Calculated properties

- Ca2MnCu3As4 (P-4m2): r²SCAN calculated energy gap 0.0 eV
- Ba2BiScO5 (Cmc21): r²SCAN calculated energy gap 2.4 eV
- KNa₂MgH₅ (Immm): r²SCAN calculated energy gap 3.5 eV
- Pa₆PS₅ (C2/m): r²SCAN calculated energy gap 0.0 eV
- SrFe₂(P₂O₇)₂ (P1̄): HSE calculated energy gap 3.9 eV
- KRuH2Cl8 (P-1): HSE calculated energy gap 1.9 eV
- Mn₆O₇F₅ (P1): HSE calculated energy gap 1.1 eV
- LiCo2P3O10 (P21/m): HSE calculated energy gap 4.7 eV
- Sr₆Bi₂SbN (P2₁/c): HSE calculated energy gap 0.9 eV
- BaSrCu₃AmO₇ (Pmm2): HSE calculated energy gap 0.0 eV
- LaCu₄ (I4̄m2): r²SCAN calculated energy gap 0.0 eV
- Ac₂CuGaO₆ (P4/mmm): r²SCAN calculated energy gap 0.8 eV